Simulation summary

| formula | symmetry | case | theory | remark | E_bind (> 0 attractive, < 0 repulsive) [eV] |
|---|---|---|---|---|---|
| Cu | Fm-3m | Ni-H pair (Ni on Cu's site and interstitial H), 108-site supercell, 1.55 Å apart, sharing 3 host neighbours, H beside 3 Cu | PBEsol on rescaled r2SCAN geometries | not checked against measurements | -0.040 |